{"formula": "hydroxylated α-Al2O3(1-102), with 4.1 terminal OH and 4.1 bridging OH per nm²", "case": "C atom (bonded to H and 2 C; 2.4 Å above the adsorbate-free surface's top heavy atom; one of 2 alike) of intact adsorbed pyridine, coverage 0.82 per nm²", "xc": "HSE06 ΔSCF on r²SCAN+rVV10 geometries", "C 1s core ionization energy (relative to the vacuum level of the surface with no adsorbate, calibrated using one experimental peak) [eV]": 290.17}
{"formula": "W(110), with half a layer of O in threefold hollows (2×1)", "case": "C atom (in C2H5; bonded to 2 H and C, and to 2 W of the surface) of the adsorbed product of the step ZnEt2 → ZnEt* + Et*, coverage 0.88 per nm²", "xc": "PBEsol ΔSCF on r²SCAN+rVV10 geometries", "remark": "its lab check passed, but had no case like this; the product may have lower forms", "C 1s core-level binding energy relative to EF (calibrated against one experimental peak) [eV]": 283.86}
{"formula": "amorphous HfO2 surface with OH at an areal density of 6.7 nm⁻²", "case": "C atom (in C12H29N3Ta; bonded to 3 H and C; one of 7 alike) of the adsorbed product of the step O-H* + Ta(NtBu)(NEt2)3 → O-Ta(NtBu)(NEt2)2* + HNEt2, coverage 0.84 × 10¹⁴ cm⁻²", "xc": "HSE06 ΔSCF on r²SCAN+rVV10 geometries", "remark": "its lab check passed, but had no case like this; one small patch, and a learned potential made the glass; the product may have lower forms", "C 1s core ionization energy (relative to the vacuum level of the surface with no adsorbate, calibrated using one experimental peak) [eV]": 289.05}
{"formula": "α-cristobalite SiO2(101) slab with single (Q3) silanols at a coverage of 4.9 nm⁻²", "case": "C atom (bonded to 3 H and C; one of 8 alike) of intact adsorbed Zr(OiPr)4, coverage 0.61 × 10¹⁴ cm⁻²", "xc": "r²SCAN ΔSCF on r²SCAN+rVV10 geometries", "remark": "its lab check passed, but had no case like this; at best metastable, as a reacted form is lower", "C 1s core ionization energy (relative to the vacuum level of the surface with no adsorbate, calibrated using one experimental peak) [eV]": 290.01}
{"formula": "bare anatase-phase TiO2 (101) substrate", "case": "C atom (bonded to 3 H and C; one of 3 alike) of intact adsorbed GaEt3, coverage 0.86 × 10¹⁴ cm⁻²", "xc": "HSE06 ΔSCF on r²SCAN+rVV10 geometries", "remark": "its lab check passed, but had no case like this", "C 1s core ionization energy (relative to the vacuum level of the surface with no adsorbate, calibrated using one experimental peak) [eV]": 289.56}
{"formula": "OH-terminated m-ZrO2(001) (7.5 bridging OH nm⁻²)", "case": "C atom (in C3H9Si; bonded to 3 H and Si; one of 3 alike) of reacted SiMe3Cl (split into C3H9Si (on O) and Cl (on Zr)), coverage 0.93 × 10¹⁴ cm⁻²", "xc": "r²SCAN ΔSCF on r²SCAN+rVV10 geometries", "remark": "its lab check passed, but had no case like this; other products may be lower", "C 1s core ionization energy (relative to the vacuum level of the surface with no adsorbate, calibrated using one experimental peak) [eV]": 288.77}
{"formula": "uncovered (111) face of platinum", "case": "C atom (bonded to H, N and C, and to Pt of the surface; one of 2 alike) of intact adsorbed pyridine, coverage 0.94 × 10¹⁴ cm⁻²", "xc": "PBEsol ΔSCF on r²SCAN+rVV10 geometries", "remark": "its lab check passed, but had no case like this", "C 1s core-level binding energy relative to EF (calibrated against one experimental peak) [eV]": 284.99}
{"formula": "bare TiN(100)", "case": "C atom (in C3H7O; bonded to H, O and 2 C) of the adsorbed product of the step Ti(OiPr)4 → Ti(OiPr)3* + OiPr*, coverage 0.86 per nm²", "xc": "r²SCAN ΔSCF on r²SCAN+rVV10 geometries", "remark": "its lab check passed, but had no case like this; not fully relaxed in its magnetic state; the product may have lower forms; the hole is probably overscreened in this small cell", "C 1s core-level binding energy relative to EF (calibrated against one experimental peak) [eV]": 287.51}
{"formula": "bare Mo(110)", "case": "C atom (in C4H12N2Ti; bonded to 3 H and N; C-N 1.44 Å) of the adsorbed product of the step Ti(NMe2)3* → Ti(NMe2)2* + NMe2* (earlier: Ti(NMe2)4 dissociates at its bond to NMe2), coverage 0.89 per nm²", "xc": "PBEsol ΔSCF on r²SCAN+rVV10 geometries", "remark": "its lab check passed, but had no case like this; the product may have lower forms; the hole is probably overscreened in this small cell", "C 1s core-level binding energy relative to EF (calibrated against one experimental peak) [eV]": 285.56}
{"formula": "bare β-Si3N4 (10-10) surface", "case": "C atom (bonded to 3 H and C) of intact adsorbed EtSH, coverage 0.76 × 10¹⁴ cm⁻²", "xc": "PBEsol ΔSCF on r²SCAN+rVV10 geometries", "remark": "its lab check passed, but had no case like this", "C 1s core ionization energy (relative to the vacuum level of the surface with no adsorbate, calibrated using one experimental peak) [eV]": 291.10}
{"formula": "pristine Cu2O (111) facet", "case": "C atom (in C11H19O2; bonded to H and 2 C) of reacted 2,2,6,6-tetramethyl-3,5-heptanedione (enol) (split into C11H19O2 (on Cu) and H (on O)), coverage 0.81 × 10¹⁴ cm⁻²", "xc": "HSE06 ΔSCF on r²SCAN+rVV10 geometries", "remark": "its lab check passed, but had no case like this; another termination may be more stable; the surface is metastable, as it has a lower form; includes a rearrangement of the slab; other products may be lower; less sure, as electrons probably drifted into a level that the hole pulls down", "C 1s core ionization energy (relative to the vacuum level of the surface with no adsorbate, calibrated using one experimental peak) [eV]": 289.26}
{"formula": "bare θ-TaN(0001), ending in Ta", "case": "C atom (in C4H12NSi; bonded to 3 H and Si) of reacted SiMe2(NMe2)2 (split into C4H12NSi (on Ta) and C2H6N (on Ta)), coverage 1.12 × 10¹⁴ cm⁻²", "xc": "r²SCAN ΔSCF on r²SCAN+rVV10 geometries", "remark": "its lab check passed, but had no case like this; the surface is metastable, as it has a lower form; other products may be lower; the hole is probably overscreened in this small cell", "C 1s core-level binding energy relative to EF (calibrated against one experimental peak) [eV]": 284.43}
{"formula": "Si(100)-(2×1), with one NH2 and one H on each dimer, and every NH2 on the same side of the row", "case": "C atom (bonded to 2 H, C and Al; one of 3 alike) of intact adsorbed AlEt3, coverage 0.85 per nm²", "xc": "HSE06 ΔSCF on r²SCAN+rVV10 geometries", "remark": "its lab check passed, but had no case like this", "C 1s core ionization energy (relative to the vacuum level of the surface with no adsorbate, calibrated using one experimental peak) [eV]": 287.28}
{"formula": "pristine p(2×2)-reconstructed Ge(100) with buckled dimers", "case": "C atom (in CH3In; bonded to 3 H and In) of the adsorbed product of the step InMe2* → InMe* + Me* (earlier: InMe3 dissociates at its bond to Me), coverage 0.78 × 10¹⁴ cm⁻²", "xc": "HSE06 ΔSCF on r²SCAN+rVV10 geometries", "remark": "its lab check passed, but had no case like this; the product may have lower forms", "C 1s core ionization energy (relative to the vacuum level of the surface with no adsorbate, calibrated using one experimental peak) [eV]": 288.24}
{"formula": "pristine GaAs (110) facet", "case": "C atom (bonded to H, O and 2 C) of intact adsorbed iPrOH, coverage 0.74 × 10¹⁴ cm⁻²", "xc": "PBEsol ΔSCF on r²SCAN+rVV10 geometries", "remark": "its lab check passed, but had no case like this", "C 1s core ionization energy (relative to the vacuum level of the surface with no adsorbate, calibrated using one experimental peak) [eV]": 291.94}
{"formula": "fluorinated bixbyite-type In2O3(111) with 3.4 F atoms/nm² in bridge sites", "case": "C atom (in C5H7O2; bonded to 3 H and C; one of 2 alike) of reacted acetylacetone (enol) (split into C5H7O2 (on In) and H (on O)), coverage 0.56 × 10¹⁴ cm⁻²", "xc": "r²SCAN ΔSCF on r²SCAN+rVV10 geometries", "remark": "its lab check passed, but had no case like this; other products may be lower", "C 1s core ionization energy (relative to the vacuum level of the surface with no adsorbate, calibrated using one experimental peak) [eV]": 290.22}
{"formula": "uncovered (111) face of copper", "case": "C atom (bonded to 3 H and C; one of 12 alike) of intact adsorbed Hf(OtBu)4, coverage 0.67 × 10¹⁴ cm⁻²", "xc": "r²SCAN ΔSCF on r²SCAN+rVV10 geometries", "remark": "its lab check passed, but had no case like this; a charge-transfer final state, so the main line may lie higher", "C 1s core-level binding energy relative to EF (calibrated against one experimental peak) [eV]": 284.75}
{"formula": "bare β-Ga2O3 (010) surface", "case": "C atom (in C4F5; bonded to F and C, and to O of the surface) of reacted hexafluorobutadiene (split into F (on Ga) and C4F5 (on Ga and O)), coverage 0.73 × 10¹⁴ cm⁻²", "xc": "r²SCAN ΔSCF on r²SCAN+rVV10 geometries", "remark": "its lab check passed, but had no case like this; the surface is metastable, as it has a lower form; other products may be lower; less sure, as electrons probably drifted into a level that the hole pulls down", "C 1s core ionization energy (relative to the vacuum level of the surface with no adsorbate, calibrated using one experimental peak) [eV]": 295.31}
{"formula": "uncovered (111) face of rhodium", "case": "C atom (bonded to 3 H and N) of intact adsorbed HNEtMe, coverage 1.01 × 10¹⁴ cm⁻²", "xc": "r²SCAN ΔSCF on r²SCAN+rVV10 geometries", "remark": "its lab check passed, but had no case like this", "C 1s core-level binding energy relative to EF (calibrated against one experimental peak) [eV]": 285.58}
{"formula": "ZnO(0001) (wurtzite, hydroxylated, 5.6 bridging OH/nm²)", "case": "C atom (in C4H12InN2; bonded to 3 H and N; C-N 1.46 Å; one of 2 alike) of the adsorbed product of the step O-H* + In(NMe2)3 → O-In(NMe2)2* + HNMe2, coverage 0.92 × 10¹⁴ cm⁻²", "xc": "r²SCAN ΔSCF on r²SCAN+rVV10 geometries", "remark": "its lab check passed, but had no case like this; the slab has an unscreened polarization field; the slab's own field lowers the top's lines by roughly 0.2 eV against the substrate's; the product may have lower forms", "C 1s core ionization energy (relative to the vacuum level of the surface with no adsorbate, calibrated using one experimental peak) [eV]": 288.76}
{"formula": "NiSi(010) (clean surface, Pnma indexing, b = shortest axis)", "case": "C atom (bonded to H and 2 C; one of 2 alike) of intact adsorbed RuCp2, coverage 0.89 × 10¹⁴ cm⁻²", "xc": "PBEsol ΔSCF on r²SCAN+rVV10 geometries", "remark": "its lab check passed, but had no case like this; the thin slab distorts; the surface is metastable, as it has a lower form; partly dissociated, with a bond stretched by over 18%", "C 1s core-level binding energy relative to EF (calibrated against one experimental peak) [eV]": 284.23}
{"formula": "hydroxylated hexagonal La2O3(0001), with 10.0 OH per nm²", "case": "C atom (bonded to H and 2 O, and to O of the surface) of intact adsorbed HCOOH, coverage 0.83 per nm²", "xc": "PBEsol ΔSCF on r²SCAN+rVV10 geometries", "remark": "its lab check passed, but had no case like this; one of several forms of this termination; the surface is metastable, as it has a lower form; at best metastable, as a reacted form is lower; a bond of the surface opens; a little less sure, as it converged slowly", "C 1s core ionization energy (relative to the vacuum level of the surface with no adsorbate, calibrated using one experimental peak) [eV]": 292.54}
{"formula": "uncovered (0001) face of titanium", "case": "C atom (in C2H5O; bonded to 3 H and C) of reacted EtOH (split into C2H5O (on Ti) and H (on Ti)), coverage 0.84 × 10¹⁴ cm⁻²", "xc": "RPBE ΔSCF on r²SCAN+rVV10 geometries", "remark": "its lab check passed, but had no case like this; other products may be lower", "C 1s core-level binding energy relative to EF (calibrated against one experimental peak) [eV]": 285.22}
{"formula": "p(2×2)-O/Ir(111) (0.25 ML, fcc hollow)", "case": "C atom (bonded to 2 H and O, and to Ir of the surface) of intact adsorbed HCHO, coverage 0.98 × 10¹⁴ cm⁻²", "xc": "RPBE ΔSCF on r²SCAN+rVV10 geometries", "remark": "at best metastable, as a reacted form is lower", "C 1s core-level binding energy relative to EF (calibrated against one experimental peak) [eV]": 284.35}
{"formula": "uncovered (0001) face of ruthenium", "case": "C atom (bonded to H and 2 C, and to Ru of the surface; C-C 1.44 to 1.45 Å, C-surface Ru 2.42 Å) of intact adsorbed Mo(C6H6)2, coverage 0.99 × 10¹⁴ cm⁻²", "xc": "r²SCAN ΔSCF on r²SCAN+rVV10 geometries", "remark": "its lab check passed, but had no case like this; partly dissociated, with a bond stretched by over 18%; at best metastable, as a reacted form is lower", "C 1s core-level binding energy relative to EF (calibrated against one experimental peak) [eV]": 284.51}
{"formula": "AlN(0001), with OH on three in four of the top Al atoms and H2O on the rest", "case": "C atom (in C2H3O2; bonded to 3 H and C) of reacted acetic acid (split into C2H3O2 (on Al) and H (on O)), coverage 1.00 per nm²", "xc": "PBEsol ΔSCF on r²SCAN+rVV10 geometries", "remark": "its lab check passed, but had no case like this; the slab has an unscreened polarization field; the surface is metastable, as it has a lower form; the slab's own field lowers the top's lines by roughly 0.55 eV against the substrate's; other products may be lower", "C 1s core ionization energy (relative to the vacuum level of the surface with no adsorbate, calibrated using one experimental peak) [eV]": 290.00}